| Formula | Symmetry | System | Functional | Result |
|---|---|---|---|---|
| Be2Zn2S3Se | No. 156 | - | PET-OMat-S (machine-learned potential) | elastic constant C44 33.27 GPa; Poisson's ratio (Hill average) 0.277; longitudinal speed of sound in a polycrystal 5.799 km/s; transverse speed of sound in a polycrystal 3.221 km/s; elastic Debye temperature 406.7 K |
| AlOCl | Pmmn | +1% uniaxial strain along [100] | r2SCAN+rVV10 | calculated band gap 6.6 eV |